Simulation summary

A germanium-on-aluminum substitution in Heusler AlCo2Ti in Fm-3m, no. 225 (1 in 8) was studied in DFT-PBEsol, where its mean density of states in a window of roughly ±0.4 eV centred on EF equals 0.572 states/eV per atom, its spin polarization P close to the Fermi level equals 37.24 %, its total magnetic moment per cell equals 8.824 Bohr magnetons and its largest on-site spin moment equals 0.676 Bohr magnetons. Within r2SCAN+SOC, a carbon-on-nitrogen substitution (site 1 of 7) in tetragonal Hf3N7Ti4 in I4mm, no. 107 (7.14% C) is found to have a mean density of states in a window of roughly ±0.4 eV centred on EF of 0.366 states/eV per atom.